{"formula": "Rb2KAsF6", "sg": "Fm-3m, No. 225", "xc": "DFT (r2SCAN)", "volume [Å³/atom]": 18.7}